DFT results

* As2Te3 (arsenic telluride) (P31): r2SCAN+rVV10 formation energy 0.05 eV/atom [measured: As2Te3 (monoclinic, C2/m): formation enthalpy = -37.7 kJ/mol, or -0.0781 eV/atom (298.15 K)]
* Co3B2 (Cmc21): r2SCAN meta-GGA volume 8.4 Å³/atom
* CaSn2O4 (Imma): r2SCAN meta-GGA (remark: the crystal is unstable) energy to give off O2 3.94 eV per molecule
* Re(NH3)2O(OH)2·2H2O (P-1): r2SCAN+rVV10 bulk modulus 40 GPa
* (11-1) SiB5C surface (C2/m): r2SCAN meta-GGA (remark: may be polar) surface energy 2.92 J/m2
* LaYCo2C2 (P42/mcm): r2SCAN meta-GGA magnetic moment 0.00 μB/atom
* Bi2UO6 (P21/c): r2SCAN meta-GGA bulk modulus 67 GPa
* V3Fe5Zn2 (Cmmm): r2SCAN meta-GGA formation energy -0.04 eV/atom
* CuV6O15 (Fmm2): r2SCAN meta-GGA (remark: the magnetic order is undecided) magnetic moment 0.02 μB/atom
* V2SF4 (P4/nmm): r2SCAN+U shear modulus 16 GPa, Young's modulus 41 GPa
* SrZr3CS5 (Amm2): r2SCAN meta-GGA formation energy -1.75 eV/atom
* CeMnFeB6 (C2/m): r2SCAN meta-GGA shear modulus 193.6 GPa, Young's modulus 442 GPa
* (0001) InCr2W2O3F9 surface (R32): r2SCAN meta-GGA (remark: perhaps lowered by a distortion) surface energy 0.84 J/m2
* Mn2SiTe4 (I-4): r2SCAN+rVV10 magnetic moment 0.00 μB/atom
* Mo3N4 (R-3m): r2SCAN meta-GGA shear modulus 217 GPa, Young's modulus 543 GPa
* SnNbO3 (Ima2): r2SCAN+rVV10 magnetic moment 0.05 μB/atom